Cu₃Sn [Cmcm] by DFT (r2SCAN) → absorption of a small sphere in water (400 to 700 nm) 14 μm²/μm³, absorption of a small sphere in water (700 to 1350 nm) 5.6 μm²/μm³
LaNi2Al5 [Immm] by DFT (r2SCAN) → absorption of a small sphere in water (400 to 700 nm) 14 μm²/μm³, absorption of a small sphere in water (700 to 1350 nm) 6.1 μm²/μm³
Sc₄Co₃Zn [P4/mmm] by DFT (r2SCAN) → absorption of a small sphere in water (400 to 700 nm) 14 μm²/μm³, absorption of a small sphere in water (700 to 1350 nm) 9.2 μm²/μm³
W2Mo [C2/m] by DFT (r2SCAN) → absorption of a small sphere in water (400 to 700 nm) 9.7 μm²/μm³, absorption of a small sphere in water (700 to 1350 nm) 5.3 μm²/μm³